First-principles data

- VW2N3 (space group Amm2, no. 38): vdW-DF-cx electronic density of states near the Fermi level (within about 0.4 eV) 0.489 states/eV per atom
- TiVSi4 (space group F222, no. 22): MACE-MPA-0 (machine-learned potential) compression modulus 155 GPa
- PtSiS (space group P2_13, no. 198), neutral V_{Si} center, 24-atom cell, chemical potentials of the pure elements: PET-MAD-S 1.6 (machine-learned potential) formation enthalpy 4.0 eV
- B-Ta2O5, (001) face, film thickness 8.1 Å: DFT-PBEsol E_surf 1.6 J/m²
- Bi5SbTe9, ultrathin sheet: DFT (r2SCAN) VBM depth below vacuum 5.5 eV
- CdMnTe2 (space group P-3m1, no. 164), (11-20) face, film thickness 8.5 Å: DFT-PBE total magnetic moment per atom 1.2 μB per atom
- LaRuSi (space group P4/nmm, no. 129), Ni_{Ru} center, 1 out of 8: DFT-PBEsol electronic density of states near the Fermi level (within about 0.4 eV) 0.631 states/eV per atom
- C15 ZrV2 (space group Fd-3m): WC electronic density of states near the Fermi level (within about 0.4 eV) 1.742 states/eV per atom
- InI (space group Cmcm, no. 63), (010) face, film thickness 6.2 Å: PBE0@PBE electron affinity 2.1 eV
- BiSb3 (space group Fm-3m, no. 225): DFT-PBEsol (remark: doubtful) electronic density of states near the Fermi level (within about 0.4 eV) 0.620 states/eV per atom
- VOCl (space group Pmmn, no. 59), Se_{Cl} center, 12.5% Se doping, +1.5% biaxial strain in the (001) plane: vdW-DF-C09 net spin magnetisation per cell 15 μ_B, largest on-site spin moment 1.972 μ_B
- MgBi (space group P-6m2), In substituting for Bi, under +1% of biaxial strain in the (0001) plane, 1 in 18: DFT-PBEsol (remark: doubtful) energy of substitution -0.1 eV
- CsBa (space group Pm-3m, no. 221): DFT-PBE calculated band gap E_g 0.0 eV
- Ta2NbN3 (space group Amm2, no. 38): DFT-PBEsol lattice parameter along the a axis 2.868 Å, lattice parameter b 2.929 Å, unit cell dimension c 15.22 Å
- Ti2NbN3 (space group I4/mmm, no. 139), (001) face, film thickness 12.8 Å: PET-MAD-S 1.6 (machine-learned potential) E_surf 1.3 J/m²
- Ti2Mo2CN (space group I-4m2, no. 119), (100) face, film thickness 8.4 Å: DFT-PBEsol average nearest-neighbor distance 2.009 Å, film thickness t from the outermost nuclear positions 6.714 Å, shortest interatomic distance 1.966 Å
- SnSiTe (space group P4/nmm), P substituting for Te, 1 in 8: PET-OMat-S (machine-learned potential) (remark: doubtful: it includes the strain energy of another functional's geometry) energy of substitution 0.8 eV
- WTiO4 (space group P2/c, no. 13): DFT-PBE (remark: without LO-TO splitting) highest Γ-point phonon frequency 723 cm^-1
- AlIn5P2As3Sb (space group P1, no. 1): DFT (r2SCAN) mean atomic volume 28 Å^3/atom
- Ga2PAs (space group P3m1), neutral As-on-P antisite, 36-atom cell: HSE06@PBE calculated widest gap in the density of states around E_F 1.565 eV, calculated electronic gap between occupied and empty levels 1.565 eV; vs experiment: undoped GaP0.5As0.5 (alloy, F-43m): band gap 2.05 eV
- ordered BiSbSe1.5S1.5 (space group Cm, no. 8): SevenNet-l3i5+D3(BJ) (machine-learned potential) Hill-averaged shear modulus G_H 15.74 GPa, aggregate Young's modulus Y (VRH) 40.62 GPa, largest normal-mode wavenumber at the simulation cell's Brillouin-zone center 240.9 cm^-1
- CaHBr (space group P4/nmm, no. 129): DFT-PBE calculated minimum direct band gap 3.899 eV
- C40 TaGe2: r2SCAN+rVV10 calculated band gap E_g 0.0 eV; vs experiment: band gap 0 eV (C40, a metal, no gap)
- Zr3Ga2 (space group P4/mbm, no. 127), (100) face, film thickness 7.3 Å: DFT-PBE electronic density of states near the Fermi level (within about 0.2 eV) 1.370 states/eV per atom